Relaxed structures from a DFT study of these cases:
- rutile TiO2 with 1 V for Ti and 1 N for O in 16 formula units; lowest arrangement found, stress-free
- anatase TiO2 with 1 V for Ti and 1 N for O in 16 formula units; lowest arrangement found, stress-free
- α-PbO2-type TiO2 with 1 V for Ti and 1 N for O in 16 formula units; lowest arrangement found, stress-free

They can include metastable forms, forms that only their symmetry keeps from distorting, and reference structures, such as a clean host or a free molecule. Many lattices were held, and may come from another functional. Learned potentials proposed many of the starting structures, and made any amorphous part.

A crystal, started in the rutile structure (Ti15VNO31), relaxed in PBEsol with the lattice free:
{"group": "Cm", "cell": {"a": 11.754, "b": 12.964, "c": 8.763, "beta": 131.93}, "sites": [["N", "2a", 0.4062, 0.5, 0.2981], ["O", "2a", 0.0903, 0.5, 0.6844], ["O", "2a", 0.0954, 0, 0.6863], ["O", "2a", 0.1431, 0, 0.2998], ["O", "2a", 0.1487, 0.5, 0.2993], ["O", "2a", 0.3427, 0.5, 0.6903], ["O", "2a", 0.3516, 0, 0.6961], ["O", "2a", 0.3965, 0, 0.2953], ["O", "4b", 0.0927, 0.2494, 0.1885], ["O", "4b", 0.1199, 0.3472, 0.4928], ["O", "4b", 0.1204, 0.0975, 0.993], ["O", "4b", 0.1215, 0.1501, 0.4944], ["O", "4b", 0.1228, 0.402, 0.9957], ["O", "4b", 0.1469, 0.2496, 0.7966], ["O", "4b", 0.3436, 0.2504, 0.1887], ["O", "4b", 0.3685, 0.4019, 0.989], ["O", "4b", 0.3691, 0.152, 0.4904], ["O", "4b", 0.3701, 0.348, 0.4934], ["O", "4b", 0.3704, 0.0978, 0.9932], ["O", "4b", 0.3981, 0.2493, 0.7972], ["Ti", "2a", 0.1112, 0.5, 0.4857], ["Ti", "2a", 0.2334, 0.5, 0.9766], ["Ti", "2a", 0.2461, 0, 0.0005], ["Ti", "2a", 0.3594, 0, 0.4954], ["Ti", "2a", 0.3646, 0.5, 0.498], ["Ti", "2a", 0.4886, 0, 0.9877], ["Ti", "2a", 0.4933, 0.5, 0.9956], ["Ti", "4b", 0.1151, 0.2507, 0.9926], ["Ti", "4b", 0.2388, 0.2483, 0.4913], ["Ti", "4b", 0.3641, 0.2507, 0.9903], ["Ti", "4b", 0.4889, 0.2502, 0.4907], ["V", "2a", 0.0946, 0, 0.4789]]}

A crystal, started in the rutile structure (Ti15VNO31), relaxed in r2SCAN+rVV10 with the lattice free:
{"group": "Cm", "cell": {"a": 11.794, "b": 12.939, "c": 8.769, "beta": 132.09}, "sites": [["N", "2a", 0.4058, 0.5, 0.2986], ["O", "2a", 0.0891, 0.5, 0.6839], ["O", "2a", 0.0944, 0, 0.6862], ["O", "2a", 0.1422, 0, 0.2999], ["O", "2a", 0.148, 0.5, 0.2995], ["O", "2a", 0.3417, 0.5, 0.6904], ["O", "2a", 0.3506, 0, 0.6957], ["O", "2a", 0.3953, 0, 0.2949], ["O", "4b", 0.0919, 0.2494, 0.1885], ["O", "4b", 0.1191, 0.3472, 0.4928], ["O", "4b", 0.1196, 0.0974, 0.993], ["O", "4b", 0.1207, 0.1504, 0.4948], ["O", "4b", 0.1221, 0.402, 0.9956], ["O", "4b", 0.1463, 0.2496, 0.7969], ["O", "4b", 0.3428, 0.2504, 0.1887], ["O", "4b", 0.3675, 0.4019, 0.9884], ["O", "4b", 0.3682, 0.152, 0.4903], ["O", "4b", 0.3694, 0.348, 0.4936], ["O", "4b", 0.3698, 0.0978, 0.9933], ["O", "4b", 0.3975, 0.2493, 0.7973], ["Ti", "2a", 0.1104, 0.5, 0.483], ["Ti", "2a", 0.234, 0.5, 0.9745], ["Ti", "2a", 0.247, 0, 0.999], ["Ti", "2a", 0.3601, 0, 0.4958], ["Ti", "2a", 0.3659, 0.5, 0.5005], ["Ti", "2a", 0.4898, 0, 0.9865], ["Ti", "2a", 0.4949, 0.5, 0.9958], ["Ti", "4b", 0.118, 0.2507, 0.9933], ["Ti", "4b", 0.2413, 0.2483, 0.4921], ["Ti", "4b", 0.3669, 0.2506, 0.991], ["Ti", "4b", 0.4915, 0.2504, 0.4916], ["V", "2a", 0.0931, 0, 0.4763]]}

A crystal, started in the rutile structure (Ti15VNO31), relaxed in LDA with the lattice free:
{"group": "Cm", "cell": {"a": 11.665, "b": 12.849, "c": 8.689, "beta": 132.0}, "sites": [["N", "2a", 0.4052, 0.5, 0.2982], ["O", "2a", 0.0891, 0.5, 0.6842], ["O", "2a", 0.0951, 0, 0.6869], ["O", "2a", 0.1416, 0, 0.2991], ["O", "2a", 0.1475, 0.5, 0.2984], ["O", "2a", 0.3416, 0.5, 0.6903], ["O", "2a", 0.3493, 0, 0.695], ["O", "2a", 0.3951, 0, 0.2951], ["O", "4b", 0.092, 0.2495, 0.1888], ["O", "4b", 0.1191, 0.3473, 0.4927], ["O", "4b", 0.1195, 0.0977, 0.9929], ["O", "4b", 0.121, 0.1499, 0.4948], ["O", "4b", 0.1217, 0.4018, 0.9955], ["O", "4b", 0.146, 0.2496, 0.7964], ["O", "4b", 0.343, 0.2505, 0.189], ["O", "4b", 0.3675, 0.4018, 0.9889], ["O", "4b", 0.3683, 0.1519, 0.4902], ["O", "4b", 0.3694, 0.3482, 0.4935], ["O", "4b", 0.3696, 0.098, 0.9932], ["O", "4b", 0.3973, 0.2494, 0.7968], ["Ti", "2a", 0.1116, 0.5, 0.4852], ["Ti", "2a", 0.2348, 0.5, 0.9768], ["Ti", "2a", 0.2468, 0, 0.9994], ["Ti", "2a", 0.3599, 0, 0.4947], ["Ti", "2a", 0.3652, 0.5, 0.4975], ["Ti", "2a", 0.4894, 0, 0.9867], ["Ti", "2a", 0.4941, 0.5, 0.9944], ["Ti", "4b", 0.1181, 0.2507, 0.9932], ["Ti", "4b", 0.2414, 0.2484, 0.4923], ["Ti", "4b", 0.3672, 0.2507, 0.9913], ["Ti", "4b", 0.4917, 0.2504, 0.4919], ["V", "2a", 0.0954, 0, 0.4785]]}

A crystal, started in the columbite structure (1 N, 31 O, 15 Ti and 1 V atoms), loosely relaxed in PBEsol with the lattice free:
48
Lattice="4.5208 5.4816 -0.0061 4.544 -5.5009 -0.0128 0.0204 -0.0059 -9.7692" pbc="T T T"
O 3.336 -3.404 -9.38
O 3.521 -0.661 -9.376
O 8.054 -0.675 -9.404
O 3.317 2.076 -9.384
Ti 4.565 -4.547 -8.569
Ti 2.3 -1.789 -8.532
Ti 6.837 -1.815 -8.532
Ti 4.523 0.944 -8.539
O 5.798 -3.415 -7.746
O 1.065 -0.658 -7.739
O 5.593 -0.669 -7.738
O 5.792 2.07 -7.727
O 8.052 0.626 -6.957
O 3.336 -2.117 -6.926
O 3.524 0.631 -6.935
O 3.337 3.403 -6.944
Ti 4.56 -0.961 -6.12
Ti 2.242 1.753 -6.08
Ti 6.823 1.751 -6.132
Ti 4.576 4.53 -6.094
O 5.797 -2.118 -5.307
O 1.073 0.618 -5.32
O 5.599 0.629 -5.287
O 5.801 3.36 -5.291
O 3.38 -3.462 -4.465
O 3.525 -0.672 -4.499
O 8.056 -0.661 -4.504
O 3.317 2.088 -4.485
Ti 2.271 -1.776 -3.654
Ti 6.798 -1.801 -3.693
Ti 4.531 0.946 -3.674
V 4.436 -4.576 -3.544
O 5.741 -3.438 -2.876
O 5.582 -0.668 -2.85
O 1.035 -0.638 -2.873
O 5.774 2.095 -2.858
O 3.501 0.655 -2.063
N 8.064 0.677 -2.131
O 3.288 3.387 -2.058
O 3.299 -2.065 -2.047
Ti 4.555 -0.97 -1.22
Ti 2.259 1.79 -1.244
Ti 6.735 1.834 -1.191
Ti 4.505 4.539 -1.231
O 5.776 -2.108 -0.416
O 5.561 0.642 -0.407
O 1.03 0.651 -0.412
O 5.763 3.39 -0.402

A crystal, started in the columbite structure (1 N, 31 O, 15 Ti and 1 V atoms), relaxed in PBEsol with the lattice free:
48
Lattice="4.5494 5.5178 0.0047 4.5117 -5.4865 -0.0063 0.0018 -0.0099 -9.7433" pbc="T T T"
O 8.008 -0.679 -9.35
O 3.277 -3.453 -9.35
O 3.474 -0.701 -9.349
O 3.292 2.051 -9.349
Ti 6.765 -1.83 -8.552
Ti 4.509 -4.586 -8.52
Ti 2.233 -1.834 -8.529
Ti 4.527 0.917 -8.529
O 5.741 -3.436 -7.708
O 1.007 -0.71 -7.672
O 5.555 -0.696 -7.706
O 5.764 2.05 -7.719
O 3.273 -2.156 -6.914
O 3.491 0.597 -6.915
O 8.032 0.606 -6.89
N 3.391 3.392 -6.863
Ti 4.496 -1.01 -6.099
Ti 2.243 1.721 -6.079
Ti 6.778 1.744 -6.095
V 4.45 4.44 -6.124
O 5.752 -2.131 -5.281
O 5.557 0.61 -5.269
O 5.714 3.389 -5.3
O 1.043 0.63 -5.236
O 3.25 -3.442 -4.486
O 3.472 -0.7 -4.484
O 8.022 -0.691 -4.531
O 3.284 2.042 -4.448
Ti 4.514 -4.575 -3.678
Ti 2.228 -1.835 -3.682
Ti 6.779 -1.823 -3.663
Ti 4.526 0.924 -3.655
O 5.725 -3.427 -2.835
O 1.004 -0.7 -2.845
O 5.55 -0.69 -2.84
O 5.744 2.072 -2.834
O 3.267 -2.135 -2.057
O 3.479 0.604 -2.036
O 8.007 0.622 -2.048
O 3.296 3.36 -2.04
Ti 4.484 -1.001 -1.233
Ti 2.243 1.74 -1.217
Ti 6.78 1.759 -1.217
Ti 4.511 4.506 -1.219
O 5.732 -2.135 -0.409
O 1.028 0.597 -0.386
O 5.555 0.615 -0.401
O 5.756 3.374 -0.397

A crystal, started in the columbite structure (1 N, 31 O, 15 Ti and 1 V atoms), loosely relaxed in r2SCAN+rVV10 with the lattice free:
48
Lattice="4.5462 5.5193 0.0036 4.5097 -5.4889 -0.006 0.0026 -0.0086 -9.7569" pbc="T T T"
O 3.281 -3.449 -9.366
O 3.47 -0.697 -9.365
O 8 -0.674 -9.367
O 3.294 2.058 -9.364
Ti 6.758 -1.826 -8.572
Ti 4.508 -4.584 -8.53
Ti 2.234 -1.833 -8.539
Ti 4.524 0.918 -8.543
O 5.737 -3.432 -7.715
O 1.013 -0.703 -7.682
O 5.557 -0.692 -7.715
O 5.76 2.053 -7.729
O 3.277 -2.16 -6.926
O 3.486 0.595 -6.928
O 8.026 0.605 -6.902
N 3.396 3.395 -6.873
Ti 4.495 -1.012 -6.107
Ti 2.239 1.715 -6.083
Ti 6.772 1.745 -6.104
V 4.444 4.439 -6.138
O 5.744 -2.138 -5.285
O 5.557 0.606 -5.275
O 5.71 3.385 -5.304
O 1.046 0.624 -5.24
O 3.253 -3.439 -4.494
O 3.468 -0.696 -4.493
O 8.015 -0.687 -4.535
O 3.286 2.046 -4.456
Ti 4.51 -4.576 -3.682
Ti 2.224 -1.832 -3.689
Ti 6.777 -1.822 -3.669
Ti 4.524 0.926 -3.661
O 5.718 -3.425 -2.836
O 1.009 -0.695 -2.843
O 5.55 -0.687 -2.842
O 5.737 2.076 -2.837
O 3.268 -2.141 -2.061
O 7.999 0.618 -2.054
O 3.473 0.6 -2.042
O 3.297 3.357 -2.045
Ti 4.479 -1.002 -1.238
Ti 2.241 1.738 -1.221
Ti 6.776 1.757 -1.219
Ti 4.51 4.505 -1.22
O 5.725 -2.14 -0.408
O 1.03 0.594 -0.385
O 5.555 0.611 -0.401
O 5.748 3.37 -0.395

A crystal, started in the columbite structure (1 N, 31 O, 15 Ti and 1 V atoms), loosely relaxed in LDA with the lattice free:
48
Lattice="4.5109 5.4611 0.0033 4.4796 -5.4352 -0.0058 0.0027 -0.0081 -9.6752" pbc="T T T"
O 3.253 -3.416 -9.283
O 3.449 -0.691 -9.283
O 7.948 -0.672 -9.283
O 3.266 2.033 -9.284
Ti 4.474 -4.549 -8.462
Ti 2.218 -1.822 -8.469
Ti 6.716 -1.822 -8.486
Ti 4.49 0.9 -8.471
O 5.699 -3.401 -7.656
O 5.512 -0.687 -7.653
O 5.719 2.032 -7.667
O 1 -0.7 -7.617
O 3.248 -2.137 -6.864
O 3.464 0.589 -6.867
O 7.97 0.595 -6.841
N 3.362 3.355 -6.817
Ti 4.466 -0.993 -6.055
Ti 6.726 1.733 -6.056
V 4.419 4.403 -6.081
Ti 2.225 1.71 -6.038
O 5.669 3.353 -5.265
O 5.709 -2.116 -5.246
O 1.03 0.615 -5.206
O 5.512 0.599 -5.235
O 3.226 -3.407 -4.453
O 7.961 -0.686 -4.498
O 3.447 -0.691 -4.45
O 3.255 2.022 -4.417
Ti 4.479 -4.54 -3.653
Ti 2.213 -1.825 -3.652
Ti 6.727 -1.816 -3.636
Ti 4.488 0.905 -3.631
O 5.682 -3.394 -2.818
O 0.996 -0.691 -2.825
O 5.506 -0.683 -2.82
O 5.699 2.052 -2.817
O 3.242 -2.118 -2.04
O 3.451 0.595 -2.023
O 7.944 0.61 -2.035
O 3.267 3.322 -2.025
Ti 4.456 -0.986 -1.222
Ti 2.226 1.73 -1.211
Ti 6.727 1.746 -1.212
Ti 4.476 4.468 -1.21
O 5.689 -2.12 -0.407
O 1.018 0.587 -0.385
O 5.51 0.602 -0.402
O 5.709 3.335 -0.397
